Computed values

dried amorphous SiO2, with strained, exposed Si and 1.4 free OH per nm², surface O atom (bonded to 2 Si, and to Hf of the adsorbate; 0.5 Å below the adsorbate-free surface's top heavy atom) beside intact adsorbed Hf(NEtMe)4, coverage 0.69 per nm²
functional: r2SCAN+rVV10
remark: one small patch, and a learned potential made the glass; the surface is metastable, as it has a lower form; at best metastable, as a reacted form is lower
shortest bond length O-Si: 1.65 Å
longest bond length O-Si: 1.91 Å
bond length O-Hf (to the adsorbate): 2.28 Å